Computed values

With DFT-HSE06, we obtain for Fe in an interstitial position in monoclinic HfO2 (charge +2, spin 2, about Ci symmetry, nucleus: Fe with 4 O at 1.94 to 1.98 Å and 2 Hf at 2.54 Å, part of the defect and with the most spin) a net spin on the atom (in its Voronoi cell) of 3.617 electrons, a net s spin on the atom (in its PAW sphere) of 0.025 electrons, a net p spin on the atom (in its PAW sphere) of 0.016 electrons and a net d spin on the atom (in its PAW sphere) of 3.536 electrons.
Calculations on Ge on Si's site in β-Si3N4 [P63/m] (charge -1, spin 1/2, about Cs symmetry, nucleus: Si with 4 N at 1.71 to 1.74 Å, 5.88 Å from the atom with the most spin, mean of 2 alike) with DD-PBE0 on HSE06 geometries (remark: this charge is never the stable one) yield a net spin on the atom (in its Voronoi cell) of 0.005 electrons.
Calculations on a substitutional Mn impurity in Si (charge -1, spin 2, about Cs symmetry, nucleus: Si with 3 Si at 2.33 to 2.36 Å and 1 Mn at 2.47 Å, 2.47 Å from the atom with the most spin) with PBEsol on HSE06 geometries (remark: may be spin-contaminated) yield a net spin on the atom (in its Voronoi cell) of -0.064 electrons.
With r2SCAN on HSE06 geometries, we obtain for Mg on Si's site in 4H-SiC [P63mc] (4H polytype, charge -1, spin 1/2, on the quasi-cubic site of Si, about Cs symmetry, nucleus: C with 4 Si at 1.88 to 1.89 Å, 2.97 Å from the atom with the most spin, mean of 2 alike) a net spin on the atom (in its Voronoi cell) of 0.013 electrons.
With DFT-HSE06, we obtain for the complex formed by Sn at the Si position and a native O interstitial in α-quartz SiO2 [#154] (charge +1, spin 1/2, about C1 symmetry, nucleus: Si with 4 O at 1.60 to 1.62 Å, 3.5 Å from the atom with the most spin) a net spin on the atom (in its Voronoi cell) of 0.000 electrons.
Calculations on the complex formed by Al at the Sn position and a missing O atom in cassiterite (SnO2) (charge +2, spin 1/2, about Cs symmetry, nucleus: Sn with 6 O at 2.04 to 2.08 Å, 4.63 Å from the atom with the most spin) with r2SCAN on HSE06 geometries yield a net spin on the atom (in its Voronoi cell) of -0.001 electrons.
With PBEsol on HSE06 geometries, we obtain for the complex formed by Si at the Al position and a missing O atom in alpha-Al2O3 (charge -2, spin 1/2, about C1 symmetry, nucleus: Si with 1 O at 1.90 Å, part of the defect and with the most spin) a net spin on the atom (in its Voronoi cell) of 0.552 electrons.
With DD-PBE0 on HSE06 geometries, we obtain for P at the Si position in HfSiO4 [#141] (charge -2, spin 1/2, about C1 symmetry, nucleus: Hf with 8 O at 2.03 to 2.29 Å, 3.47 Å from the atom with the most spin) (remark: this charge is never the stable one) a net spin on the atom (in its Voronoi cell) of 0.004 electrons.